DFT results

| formula | space group | system | method | remark | result |
|---|---|---|---|---|---|
| elementary step CHCCCH2CHCO* + * → CHCH2CCCH* + CO* on Rh(211) | - | - | RPBE//rev-vdW-DF2 | - | activation barrier from the adsorbed reactant 0.37 eV |
| the reaction Ru(CH3CH(CH2)CH3)F4* → Ru(CH3C(CH2)CH3)F4* + H* on Al-terminated RuAl(100) | - | - | optB88-vdW//rev-vdW-DF2 | the same calculation in rev-vdW-DF2 missed its lab check | activation barrier from the adsorbed reactant 1.96 eV |
| clean tungsten (110) surface | - | reaction MoF6 → MoF4* + F* + F* (in which further bonds part too), 1.13 nm² cell | r²SCAN+rVV10 | a structure isn't fully relaxed; other bonds change too; the saddle may be that of another motion | Bader charge of the reacting W atom at the transition state 0.21 e; Bader charge of the reacting Mo atom at the transition state 2.17 e; Bader charge of the reacting F atom at the transition state -0.74 e |
| YCl2I⁺ → YCl2⁺ + I (gas phase) | - | - | ωB97M-V//ωB97X-D3(BJ) | not checked against measurements | dissociation energy at 0 K 0.90 eV |
| Pd2Si | P-62m | (10-11) face, outer planes as cut: PdSi/Si/Pd/Pd at depths of 0.0/0.5/0.7/1.2 Å | r²SCAN+rVV10//rev-vdW-DF2 | not checked against measurements | surface energy (at mid-range chemical potentials) 1.94 J/m2 |
| Cu | Fm-3m | solute Sn on the (111) surface, unreconstructed, with the A step (close-packed, with a square microfacet), on the vicinal (557) surface with terraces 12.4 Å wide, one Sn per 7.6 Å of step, relative to Sn in place of a top-layer Cu atom in the terrace's middle | RPBE on rescaled PBEsol geometries | not checked against measurements; sensitive to the k-mesh | site energy (in place of a step-edge Cu atom) -0.16 eV; site energy (in place of a top-layer Cu atom at the step's foot) 0.29 eV; site energy (attached to the step as an adatom, with the extra Cu atom at the bulk's energy) 0.03 eV; site energy (as an adatom on the terrace, with the extra Cu atom at the bulk's energy) 0.63 eV |
| an interstitial O2 molecule in amorphous In-Zn oxide (In:Zn = 1:2) | - | at a site beside a void where it rests at charge 0 as a triplet O2 molecule, with O bonded to no metal, and O bonded to Zn at 2.34 Å, Zn at 2.44 Å, Fermi level at the conduction band minimum, against O2 gas | DFT (r2SCAN) | a learned potential made the glass; not checked against measurements, and a related check on crystals missed; without dispersion; one site in one model; in a larger cell the conduction band may take its electrons | formation energy (charge -2) 0.54 eV |
| O interstitial in amorphous InGaZnO4 | - | at a site where it rests at charge 0 as a peroxide ion, with O bonded to Ga at 1.98 Å, Zn at 2.23 Å, In at 2.25 Å, and O bonded to Ga at 1.97 Å, Zn at 2.43 Å, Fermi level at the conduction band minimum, against ½O2 | HISS | a learned potential made the glass; not checked against measurements, and a related check on crystals missed; one site in one model | formation energy (charge 0) 1.12 eV; formation energy (charge -2) -2.47 eV |